First-principles data

Crystal  Space group  Case  Theory  Remark  Specific surface energy [J m-2]
TiZnGa  P63/mmc  (11-20) surface, 6.3 Å film  GGA-PBEsol  -  1.68
tetragonal Ir₄Rh₅Ni(110) surface  P4/mmm  7.6-Å-thick slab  HSE06 hybrid DFT  doubtful: it includes the strain energy of another functional's geometry  2.78
HfZr4Zn  P4/mmm  (110) surface, 8.9 Å film  SOGGA  doubtful: it includes the strain energy of another functional's geometry  1.77
trigonal ordered Ba₀.₅Sr₀.₅CuSi(112̄0) surface  P3̄m1  8.2-Å-thick slab  SG4  doubtful: it includes the strain energy of another functional's geometry  0.97
rhombohedral CuCrS₂(112̄0) surface  R3m  5.2-Å-thick slab  r2SCAN meta-GGA  doubtful: it includes the strain energy of another functional's geometry  0.81
monoclinic IrSb₂(010) surface  P2₁/c  13.1-Å-thick slab  SCAN+rVV10  doubtful: it includes the strain energy of another functional's geometry  1.44
tetragonal Mn₈Co(110) surface  I4/mmm  10.4-Å-thick slab  GGA-PBEsol  doubtful  3.29
orthorhombic Ca₃Ga₂Ge₂(010) surface  Immm  11.1-Å-thick slab  BEEF-vdW  doubtful: it includes the strain energy of another functional's geometry  0.97